| crystal | space group | system | functional | remark | result |
|---|---|---|---|---|---|
| fifth intermediate in the aqueous cleavage of the Si-O bond of SiF3-OSi(NH2)3 (a cluster model of silicon oxynitride) by water (helped by H3PO4) | - | 3 further explicit waters, etchant at 1 mol/L, associative path; at this point: adduct | B3LYP-D4/C-PCM | - | Si(central)–O(leaving) bond length 2.029 angstrom |
| non-polar orthorhombic (Pbcn) Hf0.5Zr0.5O2 with Lu on 6.25% of the cation sites and compensating vacancies on 1.56% of the O sites | - | stress-free, one quasi-random Hf15Zr15Lu2O63 cell | HSE06 on r2SCAN+rVV10 geometries | not checked against measurements | calculated electronic band gap (counting any defect levels) 5.12 eV |
| amorphous SiO2 with an OH coverage of 4.1 nm⁻² | - | etch step (*O)3Si(OH) + HCl(g) → (*O)3SiCl + H2O(g) (HCl replacing OH), Si site, starting Si-O bonds (Å): 1.59, 1.61, 1.64, 1.65, cell 1.45 nm² | ωB97M-V//r2SCAN+rVV10 | not checked against measurements; one patch of a glass that a learned potential made; one site of one small amorphous model; the surface is metastable, as it has a lower form | energy of adsorption before the reaction step (negative if bound) -0.41 eV; net reaction energy including product desorption, relative to the separated reactants 0.45 eV; reaction energy ΔE = E(separated products) − E(separated reactants), best site found 0.41 eV; ΔE_rxn (separated reactants → adsorbed products, before desorption) 0.24 eV; desorption energy of the volatile product 0.21 eV |
| decomposition of surface-bound CCHCHC(C)O to surface-bound CCHCHCC and oxygen adatom on Ir(211) | - | - | r2SCAN+rVV10//rev-vdW-DF2 | not checked against measurements | energy of reaction with all species adsorbed separately -0.25 eV |
| (110)-oriented Mo surface carrying 50% of a monolayer of O in threefold hollows with 2×1 ordering | - | reaction H2 → H* + H* (dissociative adsorption), 1.12 nm² surface cell | RPBE//r2SCAN+rVV10 | r2SCAN+rVV10 missed its lab check on barriers | activation energy from the adsorbed state 0.05 eV; ETS relative to separated reactants 0.27 eV; barrier for the reverse reaction 0.75 eV; overall energy barrier (largest rise from any state to a later one) 0.27 eV |
| the gas-phase dissociation SbO2Br → SbO2 + Br | - | - | CCSD(T)//ωB97X-D3(BJ) | not checked against measurements | energy required to break the bond at T = 0 K 2.16 eV |
| adsorbed Al(CH3CH(CH2)CH3)2Cl on the Al-terminated (110) surface of γ-TiAl | - | - | rev-vdW-DF2 | this method missed its lab check; some starts fell apart, so it may be short-lived | adsorption energy (negative values indicate binding) -1.53 eV; formation energy (reference phases: Al(s), CH4(g), HCl(g), H2(g)) 2.48 eV |
| interstitial H near the interface of Si3N4 on the polar faces of Al0.25Ga0.75N | - | 5.8 Å into the Al0.25Ga0.75N from interface 2, the N face, (000-1), of Al0.25Ga0.75N against Si3N4, bonded to 1 N at charge +1, bonded to 3 Al at charge -1 | HISS | one site in one model; one charge is only metastable; the H stays a proton, with its electrons on the stack's own atoms; the same calculation in HSE06 missed its lab check | Et − Ev (+1/0), Al0.25Ga0.75N 5.21 eV |
| regular Hf–O bond near the interface between amorphous In2O3 and amorphous HfO2 on top of it | - | 2.0 Å into the amorphous HfO2 from interface 1, total charge 0, reaction: among the atoms of Hf-O + HF, a step that breaks O-H and forms O-H | r2SCAN | one path at one site in one model; a more direct path may be much lower; only H's modes are counted; not checked against measurements | zero-point energy contribution to the forward reaction barrier for hydrogen (¹H) -0.038 eV; ZPE(TS) − ZPE(initial state), D isotope -0.027 eV; ZPE correction to the reverse activation energy (H) -0.032 eV; zero-point energy correction to the reverse barrier for deuterium -0.022 eV; ZPE correction to ΔE_rxn with ordinary hydrogen (protium) -0.006 eV; difference in zero-point energy between products and reactants, with deuterium -0.004 eV |
| 4H-SiC | P63mc | Mn on Si's site, 4H polytype, charge +1, spin 1, on the hexagonal site of Si, about C3v symmetry, nucleus: Si with 4 C at 1.87 to 1.90 Å, 3.11 Å from the atom with the most spin, mean of 3 alike | HSE06 | may be spin-contaminated; the isotropic part lacks core polarization | ²⁹Si A-tensor principal component of least magnitude -9.39 MHz; intermediate-magnitude principal value of the ²⁹Si hyperfine tensor -9.82 MHz; largest-magnitude principal component of A(²⁹Si) -12.6 MHz |
| ZrO2:Sc (Pca2₁, 18.8% cation-site substitution, 4.69% of O sites vacant for charge balance) | - | zero external stress, random alloy modelled by one Zr26Sc6O61 SQS | r2SCAN | not checked against measurements; a more distorted form of the stress-free polar phase is lower | mean electronic dielectric constant 4.88 |
| gaseous CHCOH | - | at 10 Pa with 100 Pa N2 as the bath gas | unimolecular rate theory on r2SCAN-D4//PBE0-D3(BJ) | the same calculation in ωB97M-V missed its lab check on main-group rates; faster routes may be missing | log10 of the upper limit to the total single-step unimolecular decomposition rate in s⁻¹ at 100 °C -22.6; log10 of the upper limit to the total single-step unimolecular decomposition rate in s⁻¹ at 200 °C -15.3; log10 of the upper limit to the total single-step unimolecular decomposition rate in s⁻¹ at 300 °C -10.6; log10 of the upper limit to the total single-step unimolecular decomposition rate in s⁻¹ at 400 °C -7.3; temperature at which the upper bound on the total single-step unimolecular decomposition rate constant reaches 0.01 s⁻¹ 670 °C |
| clean Ru(0001) | - | reaction [C5H14NSi]* + Ru(EtCp)2 → EtCp* + [C5H14NSi]Ru(EtCp)* (Ru(EtCp)2 = bis(ethylcyclopentadienyl)ruthenium) at a full inhibitor layer of (dimethylamino)trimethylsilane (bound by SiMe3(NMe2) → SiC5H14N* + ½ H2; 1.9 per nm²), 1.57 nm² supercell | optB88-vdW//r2SCAN+rVV10 | not checked against measurements; from a constrained structure, not a true saddle | ETS relative to the separated reactants 4.07 eV; activation barrier from the adsorbed state 4.90 eV |
| amorphous In-Zn oxide (In:Zn = 1:1) | - | O atom (of a hydroxyl; neighbours In at 2.14 Å (which has 6 O), In at 2.19 Å (6 O), In at 2.39 Å (6 O); H at 0.989 Å; 0.99 Å from the defect) at an O vacancy holding two H (charge +2; as one H on metal and a hydroxyl; the missing O was bonded to 4 In; nearest metals In at 2.0 Å, In at 2.1 Å, In at 2.4 Å, In at 2.6 Å and In at 3.5 Å) | LAK ΔSCF on r2SCAN geometries | a learned potential made the glass; without the cell's charged background, about 0.2 eV higher per unit of positive charge | O 1s XPS binding energy shift vs. the mean over O atoms in the defect-free film 1.47 eV |
| Ta | Im-3m | W on Ta's site at the coherent twin boundary on (112), laterally displaced from the ideal structure | RPBE on r2SCAN geometries | not checked against measurements | E_seg at the site nearest the fault plane, negative for binding 0.191 eV; minimum segregation energy among sites near the fault, negative if attractive 0.021 eV |
| bare (100)-oriented silicon surface with asymmetric dimers in a primitive (2×2) pattern | - | S atom (in C2H5S; bonded to C, and to Si of the surface) of reacted EtSH (split into C2H5S (on Si) and H (on Si)), θ = 0.85 nm⁻² | HSE06 ΔSCF on r2SCAN+rVV10 geometries | its lab check passed, but had no case like this; other products may be lower | S 2p3/2 binding energy (referenced to the vacuum level of the adsorbate-free surface, calibrated to one measured line) 167.17 eV |
| amorphous mixed oxide of indium, gallium and zinc in the atomic proportions 1:1:4 | - | Ga atom (bonded to 4 O; 2.42 Å from the defect) at an O vacancy (charge +2; the missing O was bonded to 1 Ga and 3 Zn; nearest metals Zn at 2.2 Å, Zn at 2.4 Å, Ga at 2.4 Å, Zn at 2.6 Å and Ga at 3.1 Å) | LAK on r2SCAN geometries | such values missed their lab check; a learned potential made the glass | ⁷¹Ga C_Q 24.1 MHz |
| Zr3Pd4 | R-3 | r2SCAN structure | r2SCAN + SOC | - | product of bulk resistivity and electron mean free path for current along a, with constant mean free path 27.0 ×10⁻¹⁶ Ω m²; c-axis ρ₀λ figure of merit in the constant-mean-free-path approximation 15.1 ×10⁻¹⁶ Ω m²; ρλ product (constant mean free path, from the direction-averaged conductivity) 21.4 ×10⁻¹⁶ Ω m² |
| bare cubic TaN(100), distorted | - | MoF6 adsorbed, 1.54 nm² cell | transition-state theory on rev-vdW-DF2//r2SCAN+rVV10 | not checked against measurements; a structure isn't fully relaxed; its electronic state is in doubt; the ideal slab's distortion is peculiar to this cell | Arrhenius desorption activation energy of the intact molecule at 250 °C 4.82 eV; log10(k_des/s⁻¹) for molecular desorption at 150 °C -39.0; log10(k_des/s⁻¹) for molecular desorption at 250 °C -28.0; log10(k_des/s⁻¹) for molecular desorption at 350 °C -20.6; log10(k_des/s⁻¹) for molecular desorption at 450 °C -15.2 |
| InGaZnO4 (amorphous, quench rate = 270 K/ps) | - | O atom (bonded to 1 In, 1 Ga and 1 Zn; 3.70 Å from the defect) at an O vacancy holding two H (charge +2; as one H on metal and a hydroxyl; the missing O was bonded to 3 Zn; nearest metals Zn at 1.8 Å, Zn at 2.2 Å, Zn at 2.5 Å, Zn at 3.2 Å and In at 3.7 Å) | r2SCAN | such values missed their lab check; a learned potential made the glass | ¹⁷O quadrupolar coupling constant C_Q 4.95 MHz; EFG tensor asymmetry 0.73 |
| NH2/NH3-terminated GaN(0001) (3:1 ratio, all surface Ga atoms capped) | - | band of the rock of NH2 bonded to Ga (mixed with the rock of NH3 bonded to Ga; wag of NH2 bonded to Ga; the highest in wavenumber of 3 such; one mode per cell), cell area 1.0 nm² | PBEsol | not checked against measurements; the slab has an unscreened polarization field; rough, from few k-points | integrated IR absorption intensity per cell, summed over both in-plane polarisations 0.2 km/mol |
| layer of F adatoms on Si-terminated ZrSi2(021) (lattice parameters c < a < b) | - | surface cell area 0.92 nm² | harmonic free energies on r2SCAN+rVV10//rev-vdW-DF2 | not checked against measurements; rough, and ignores reactions; a lower bound, as no denser layer was counted | equilibrium areal density of the adsorbate at 200 °C and a F2 pressure of 10 Pa 18.6 per nm²; equilibrium areal density of the adsorbate at 300 °C and a F2 pressure of 10 Pa 18.6 per nm²; equilibrium areal density of the adsorbate at 400 °C and a F2 pressure of 10 Pa 18.6 per nm² |
| dissociation of an isolated C2HF molecule into C2H and F⁻ upon capture of a free electron | - | parent molecule: fluoroacetylene | r2SCAN-D4//ωB97X-D3(BJ) | not checked against measurements | 0 K thermochemical threshold energy 2.25 eV |
| Mo(CH3NCH2)(N(CH3)2) adsorbed on Si-terminated Mo3Si(110) | - | - | optB88-vdW//rev-vdW-DF2 | the same calculation in rev-vdW-DF2 missed its lab check | formation energy (reference phases: Mo(s), CH4(g), NH3(g), H2(g)) 2.46 eV |
| substrate-free 1L h-BN with one adsorbed Pt atom | - | - | r2SCAN+rVV10 + SOC | the conduction band edge is a weakly bound state; such values missed their lab check | charge-state transition level (0/+) under the CBM 5.54 eV; charge-state transition level (-/0) under the CBM 1.81 eV |
| O–Cr pair (neutral atoms, isolated) | - | lowest-energy state found, zero impact parameter, as a function of c.m. collision energy | scalar-relativistic LDA | not checked against measurements | internuclear separation at closest approach for E = 1 eV 1.180 angstrom; internuclear separation at closest approach for E = 3 eV 1.145 angstrom; internuclear separation at closest approach for E = 10 eV 1.055 angstrom; internuclear separation at closest approach for E = 30 eV 0.911 angstrom; internuclear separation at closest approach for E = 100 eV 0.719 angstrom; internuclear separation at closest approach for E = 300 eV 0.550 angstrom |
| AlH3(N(CH3)3) adsorbed on Al-terminated Al3Ta(110) precovered with 3.6 N(CH3)2 per nm² | - | surface cell area 1.4 nm² | rev-vdW-DF2 | this method missed its lab check on clean surfaces; an adsorbed state may be short-lived; it binds differently on the clean surface | adsorption energy penalty vs. the clean surface (positive = weaker binding) 1.09 eV |
| trigonal YOF | - | Si dopant on an Y site | DD-RSH-CAM | this charge state isn't settled | distance between Si and its nearest neighbor O in the +1 charge state 1.63 angstrom; off-centre displacement of the Si atom at charge +1 0.86 angstrom; distance between Si and its nearest neighbor O in the -1 charge state 1.69 angstrom; off-centre displacement of the Si atom at charge -1 0.53 angstrom |
| the gas-phase dissociative electron attachment e⁻ + GeMe3Cl → GeMe2Cl⁻ + CH3 | - | - | B2GP-PLYP-D3(BJ)//ωB97X-D3(BJ) | not checked against measurements | 0 K thermochemical threshold energy 1.40 eV |
| the gas-phase reaction GaCl2(O2CH) → GaHCl2 + CO2 | - | - | r2SCAN-D4//PBE0-D3(BJ) | not checked against measurements | ΔH‡ (298 K), one step 142.5 kJ mol⁻¹ |
| aqueous oxidation of the Si-H bond of Si(OSiH3)3-H (a cluster model of silicon's native oxide) by peracetic acid | - | 1 M etchant, +3 explicit H2O, multi-step oxidation | PBE0-D3(BJ)/SMD//B3LYP-D4 | this method missed its lab check; in ωB97M-V/SMD it lies below a neighboring minimum, so is no barrier from that side | ΔG‡(TS1) vs. separated reactants (Si–O formation + H transfer, 25 °C) 72.4 kJ mol⁻¹ |
| ZrO2 | P4_2/nmc | tetragonal structure, in tension along [001], other stresses relaxed | r2SCAN | not checked against measurements; in r2SCAN an instability sets in before the peak | engineering strain corresponding to the ideal tensile strength 17.5 % |